DFT results

* gas-phase reaction PbI2 → PbI + I: r2SCAN-D4//PBE0-D3(BJ) (remark: spin-orbit coupling is treated only roughly) BDE at 298 K 220.3 kJ/mol
* gas-phase reaction Ge(OtBu)2 → Ge(OtBu) + OtBu: ωB97M-V//PBE0-D3(BJ) (remark: not checked against measurements) BDE at 298 K 384.0 kJ/mol, G(products) − G(reactants) at 298 K and 1 bar 327 kJ/mol, G(products) − G(reactants) at 500 K and 1 bar 286 kJ/mol, G(products) − G(reactants) at 700 K and 1 bar 245 kJ/mol
* gas-phase reaction Zr(NMe2)3(acac) → Zr(NMe2)2(acac) + NMe2, acac: acetylacetonato: ωB97M(2)//PBE0-D3(BJ) (remark: not checked against measurements) BDE at 298 K 315.8 kJ/mol
* gas-phase reaction Hf(NMe2)3(OEt) → Hf(NMe2)3 + OEt: r2SCAN-D4//PBE0-D3(BJ) (remark: not checked against measurements) BDE at 298 K 477.8 kJ/mol
* gas-phase reaction MoO2Cl2(OMe2) → MoO2Cl2 + Me2O: ωB97M-V//PBE0-D3(BJ) (remark: this method missed its lab check) BDE at 298 K 45.9 kJ/mol, G(products) − G(reactants) at 298 K and 1 bar 0.0 kJ/mol, G(products) − G(reactants) at 500 K and 1 bar -32 kJ/mol, G(products) − G(reactants) at 700 K and 1 bar -63 kJ/mol
* the gas-phase reaction AsCl2(OH) → AsCl2 + OH: PBE0-D3(BJ) (remark: not checked against measurements) BDE at 298 K 344.6 kJ/mol, entropy of reaction at 298 K and 1 bar 153 J/(mol K)
* gas-phase reaction SiH3(NsBu2) → SiH2(NsBu2) + H: PBE0-D3(BJ) BDE at 298 K 350.1 kJ/mol, entropy of reaction at 298 K and 1 bar 114 J/(mol K)
* gas-phase reaction Sr(OH)2 → Sr(OH) + OH: PBE0-D3(BJ) (remark: not checked against measurements) BDE at 298 K 416.6 kJ/mol, entropy of reaction at 298 K and 1 bar 133 J/(mol K)
* gas-phase reaction RhCp(CO)(N2) → RhCp(N2) + CO: PBE0-D3(BJ) (remark: not checked against measurements) BDE at 298 K 222.5 kJ/mol, entropy of reaction at 298 K and 1 bar 171 J/(mol K)
* the gas-phase reaction GaH2Br → GaH2 + Br: ωB97M(2)//PBE0-D3(BJ) (remark: not checked against measurements) BDE at 298 K 389.2 kJ/mol
* gas-phase reaction PtCl3 → PtCl2 + Cl: r2SCAN-D4//PBE0-D3(BJ) (remark: not checked against measurements; spin-orbit coupling is treated only roughly) BDE at 298 K 197.8 kJ/mol
* gas-phase reaction GaH2(NEtMe) → GaH2 + NEtMe: ωB97M(2)//PBE0-D3(BJ) (remark: not checked against measurements) BDE at 298 K 345.4 kJ/mol
* gas-phase reaction WF5(SMe) → WF5 + SMe: ωB97M(2)//PBE0-D3(BJ) (remark: not checked against measurements) BDE at 298 K 232.2 kJ/mol
* gas-phase reaction AsCl2(NEtMe) → AsCl2 + NEtMe: CCSD(T)//PBE0-D3(BJ) (remark: not checked against measurements) BDE at 298 K 254.9 kJ/mol
* gas-phase reaction S(OtBu)2 → S(OtBu) + OtBu: ωB97M(2)//PBE0-D3(BJ) (remark: not checked against measurements) BDE at 298 K 275.4 kJ/mol
* gas-phase reaction HfEt3 → HfEt2 + Et: ωB97M-V//PBE0-D3(BJ) (remark: not checked against measurements) BDE at 298 K 269.9 kJ/mol, G(products) − G(reactants) at 298 K and 1 bar 218 kJ/mol, G(products) − G(reactants) at 500 K and 1 bar 180 kJ/mol, G(products) − G(reactants) at 700 K and 1 bar 143 kJ/mol
* gas-phase reaction Sb(SiH3)3 → Sb(SiH3)2 + SiH3: ωB97M-V//PBE0-D3(BJ) BDE at 298 K 250.8 kJ/mol, G(products) − G(reactants) at 298 K and 1 bar 201 kJ/mol, G(products) − G(reactants) at 500 K and 1 bar 166 kJ/mol, G(products) − G(reactants) at 700 K and 1 bar 132 kJ/mol
* gas-phase reaction GaEtCl2 → GaEtCl + Cl: ωB97M(2)//PBE0-D3(BJ) (remark: not checked against measurements) BDE at 298 K 427.0 kJ/mol
* gas-phase reaction HfCp2(OH)2 → HfCp2(OH) + OH: ωB97M-V//PBE0-D3(BJ) (remark: not checked against measurements) BDE at 298 K 469.7 kJ/mol, G(products) − G(reactants) at 298 K and 1 bar 418 kJ/mol, G(products) − G(reactants) at 500 K and 1 bar 383 kJ/mol, G(products) − G(reactants) at 700 K and 1 bar 350 kJ/mol
* gas-phase reaction InHF2 → InHF + F: ωB97M(2)//PBE0-D3(BJ) (remark: not checked against measurements) BDE at 298 K 465.5 kJ/mol
* gas-phase reaction Pt(dmamp)2 → Pt(dmamp) + dmamp, dmamp: 1-dimethylamino-2-methyl-2-propoxo: PBE0-D3(BJ) (remark: not checked against measurements) BDE at 298 K 496.5 kJ/mol, entropy of reaction at 298 K and 1 bar 264 J/(mol K)
* gas-phase reaction SnH3(OH) → SnH3 + OH: PBE0-D3(BJ) (remark: not checked against measurements) BDE at 298 K 364.7 kJ/mol, entropy of reaction at 298 K and 1 bar 136 J/(mol K)
* gas-phase reaction BH3(NCMe) → BH3 + MeCN, NCMe: acetonitrile: r2SCAN-D4//PBE0-D3(BJ) (remark: this method missed its lab check) BDE at 298 K 108.4 kJ/mol
* gas-phase reaction B(hmds)3 → B(hmds)2 + hmds, hmds: bis(trimethylsilyl)amido: PBE0-D3(BJ) (remark: not checked against measurements) BDE at 298 K 430.8 kJ/mol, entropy of reaction at 298 K and 1 bar 323 J/(mol K)